First-principles data

When N2H8NaVF6 (C2/m, monoclinic) is calculated with r²SCAN+U, the electron band mass is 21.00 mₑ.
When CH3NH3F (R3m, rhombohedral) is calculated with r²SCAN+rVV10, the electron band mass is 0.94 mₑ.
We ran r²SCAN+rVV10 on C12H18Cl2N2PdS (P-1, triclinic) and found that its electron band mass is 11.00 mₑ.
We ran r²SCAN+rVV10 on C8H13NO7 (P-1, triclinic) and found that its electron band mass is 11.00 mₑ.
When C13H19N5O3 (P-1, triclinic) is calculated with r²SCAN+rVV10, the electron band mass is 9.40 mₑ.
We ran DFT (r2SCAN) on PuSc2TlO8 (Cmmm, orthorhombic) and found that its electron band mass is 15.00 mₑ.
We ran r²SCAN+U on dichromium pentafluoride (C2/c, monoclinic) and found that its electron band mass is 2.00 mₑ.
We ran r²SCAN+rVV10 on LiI·2H2O (P-1, triclinic) and found that its electron band mass is 0.40 mₑ.